Q: What does r2SCAN ΔSCF on r2SCAN+rVV10 geometries give for a surface O atom (bonded to Si; accepting an H bond from N, accepting an H bond from O; 0.1 Å below the adsorbate-free surface's top heavy atom) beside reacted Sn(NMe2)4 (turned into C8H26N4Sn (with H2 from the slab, on O)) on OH-terminated α-quartz SiO2(0001) with 9.7 OH nm⁻² as geminal silanols (adsorption density 0.70 nm⁻²) (remark: its lab check passed, but had no case like this; other products may be lower)?
A: The EB(O 1s) (adsorbate-free surface E_vac = 0, calibrated to one experimental line) is 535.60 eV, the O 1s relative binding energy (substrate line set to zero) is -2.40 eV, the initial-state part of BE(O 1s) − BE(substrate O 1s) is -1.96 eV and the core-hole screening contribution to the O 1s BE shift relative to the substrate signal is -0.44 eV.